Calculated properties

Crystal  Space group  System  Functional  Remark  Result
hydroxylated m-HfO<sub>2</sub>(001) at a bridging OH coverage of 7.6 nm⁻²  -  Al atom (in CH3AlCl; bonded to C and Cl, and to 3 O of the surface) of the adsorbed product of the step O-H* + AlMe2Cl → O-AlMeCl* + CH4, coverage 0.95 × 10¹⁴ cm⁻²  r2SCAN on r2SCAN+rVV10 geometries  the product may have lower forms  Al Bader charge (ground state) 2.42 e; q<sub>Bader</sub>(Al) with the core hole (hole charge included) 2.67 e; extra electrons in the adsorbate's Bader volumes with the core hole relative to the ground state (overestimate of charge transfer) 0.33
α-Al2O3  R-3c  Ga on Al's site next to interstitial Cu, charge +1  r2SCAN meta-GGA  -  net Bader charge of one aluminum atom located 0.2 Å from the centre of the defect 2.50 e; mean QTAIM charge q(O) of 3 atoms 1.7 Å from the centre of the defect -1.62 e; mean QTAIM charge q(O) of 3 atoms 2.1 Å from the centre of the defect -1.64 e; mean QTAIM charge q(O) of 3 atoms 3.5 Å from the centre of the defect -1.56 e; mean QTAIM charge q(O) of 3 atoms 3.9 Å from the centre of the defect -1.64 e; net Bader charge of one aluminum atom located 4.6 Å from the centre of the defect 2.50 e
cubic Y<sub>2</sub>O<sub>3</sub>  -  (V<sub>O</sub> + Al<sub>Y</sub>) complex, charge 0, on the Y site with 6 O at 2.25 to 2.33 Å, atom: Al with 3 O at 1.84 to 1.89 Å, part of the defect  r2SCAN meta-GGA  -  net Bader charge on Al in the ground state 1.41 e
rhombohedral LaAlO3  R-3c  Zn on Al's site, charge -1, atom: Al with 6 O at 1.83 to 1.92 Å, 3.8 Å from the defect  r2SCAN meta-GGA  -  net Bader charge on Al in the ground state 2.52 e; Bader charge difference Δq of Al (defective minus pristine crystal) 0.00 e